Simulation summary

HLE17 run on Ga4AlPN6 (space group #146) finished: harmonic mean of the directional hole effective masses = 1.529 mₑ
PBEsol run on MgBe3SeTe3 (space group #160) finished: harmonic mean of the directional hole effective masses = 0.362 mₑ, Voigt–Reuss–Hill shear modulus = 28.86 GPa, polycrystalline Young's modulus (Hill) = 73.92 GPa, C11 = 102.3 GPa, C12 = 33.98 GPa